When AuHf4N3 (P6_3/mmc, hexagonal) is calculated with hybrid DFT (HSE06), the calculated bandgap is 0.0 eV.